Calculated properties

first transition state in the aqueous cleavage of the Si-F bond of Si(OH)3-F by acid hydrolysis with H3O⁺, 6 further explicit waters, etchant at 1 mol/L, associative path; at this point: Si-O forms by B3LYP-D4/C-PCM => Si–F distance to the leaving group 1.648 Å, magnitude of the imaginary vibrational frequency 135 cm-1, incipient Si–O bond length 2.257 Å, entering group–reaction centre–leaving group angle 175 deg
reactant complex of the gas-phase ligand exchange WOF4 + SiH3N(CH3)2 → WO(N(CH3)2)F3 + SiH3F, in the singlet electronic state by ωB97X-D3(BJ) => Si-F bond distance (bond that forms during the reaction) 2.80 Å, Mayer bond order for the silicon–fluorine bond established in the course of the reaction 0.04
post-reaction complex for the gas-phase ligand metathesis GaF$_{3}$ + SiH(CH$_{3}$)$_{3}$ → GaHF$_{2}$ + SiF(CH$_{3}$)$_{3}$, in the singlet electronic state by ωB97X-D3(BJ) => Si-F bond distance (bond that forms during the reaction) 1.69 Å, Mayer bond order for the silicon–fluorine bond established in the course of the reaction 0.79
the transition state of the gas-phase ligand exchange AlH2F + SiH4 → AlH3 + SiH3F, singlet path by ωB97X-D3(BJ) => d(Si–F) of the forming bond 1.86 Å, Mayer's bond order for the nascent silicon-fluorine bond 0.53
the transition state of the gas-phase ligand exchange TaHF4 + SiH4 → TaH2F3 + SiH3F, singlet path by ωB97X-D3(BJ) => d(Si–F) of the forming bond 1.84 Å, Mayer's bond order for the nascent silicon-fluorine bond 0.55
transition structure for formation of SiClF$_{3}$ and BCl$_{2}$F via gas-phase ligand exchange of SiF$_{4}$ with BCl$_{3}$, via the spin-singlet route by ωB97X-D3(BJ) => breaking Si–F bond length 1.80 Å, Mayer bond order for the Si-F bond being cleaved 0.65, breaking B–Cl bond length 1.93 Å, Mayer bond order for the B-Cl bond being cleaved 0.84, d(Si–Cl) of the forming bond 2.31 Å, Mayer's bond order for the nascent silicon-chlorine bond 0.68